Calculated properties

| crystal | space group | case | method | softest optical mode frequency at q = 0 (negative if unstable) [cm⁻¹] |
|---|---|---|---|---|
| Ni5Zr | Cmmm | uniaxial strain ε = -0.8% along [010] | EAM (force field) | 126.9 |
| Te (tellurium) | P3121 | under 0.5 GPa | LDA | 78.09 |